Mg3Pd4In2 (space group P-3m1) / DFT-PBEsol / density of electronic states g(E) within roughly 0.2 eV on either side of the Fermi level 0.361 states/eV per atom